BrCl (bromine(I) chloride) (Cmcm), (100) biaxial strain, ε = -0.5% | PBEsol+D4 (remark: doubtful: it relaxed to a cell whose proportions differ from the given one's by over 8%) | strain-induced change in total energy 0.151 meV per atom | ⟨σ$_∥$⟩ (tension positive) -0.161 GPa
CuCo$_7$ (Fm$\bar{3}$m) | LDA (remark: doubtful) | electronic density of states near the Fermi level (within about 0.2 eV) 1.174 states/eV per atom
Y3MgPt4Sb4 (P-43m) | TPSS (remark: doubtful: it includes the strain energy of another functional's geometry) | enthalpy of mixing ΔH$_{mix}$ from the F$\bar{4}$3m end members MgPtSb and YPtSb 21.71 meV per atom
InBi$_3$S$_6$ (R3m), (0001) biaxial strain, ε = +3% | r²SCAN+D3(BJ) | lattice constant a 4.076 Å | c 53.86 Å | density 6.005 g/cm³ | ⟨d$_{NN}$⟩ 2.744 Å | minimum distance from Bi to its nearest neighbors 2.728 Å | longest center-to-vertex distance in the Bi coordination polyhedron 2.990 Å
Cu$_2$WV (Cmmm) | SevenNet-0 (machine-learned potential) | K$_0$ 183 GPa
Ni$_2$RuTi (P4/mmm) | LAK | mean atomic volume 12.9 Å3/atom
CdCaGe (P4/nmm) | HSE06 | K$_0$ 51 GPa
MgZnSe2 (Pmn21) | r2SCAN | orientationally averaged effective hole mass (harmonic average) 0.525 m0 | largest normal-mode wavenumber at the simulation cell's Brillouin-zone center 314.8 1/cm | enthalpy of mixing ΔH$_{mix}$ from the P42/mnm end members MgSe and ZnSe 13.34 meV per atom
ordered Cs$_{0.5}$Rb$_{0.5}$ZnAs (P$\bar{3}$m1) | PET-OMat-S (machine-learned potential) | elastic tensor component C$_{44}$ 10.21 GPa | Poisson's ratio (Voigt–Reuss–Hill average) 0.236 | polycrystalline longitudinal sound velocity 3.337 km/s | aggregate shear-wave velocity V$_S$ 1.961 km/s | θ$_D$ from the mean sound velocity 206.4 K
CoKSe$_2$ (R3m) | WC | calculated energy gap 0.48 eV
WTiSe$_2$Te$_2$ (P$\bar{6}$m2), lattice fixed to that of NbWSe$_2$Te$_2$ | r²SCAN+rVV10 | lowest zone-center optical phonon frequency (negative if imaginary) 19.27 1/cm
Ca2CdZnSe4 (Amm2) | rMGGAC | electron effective mass 0.26 m0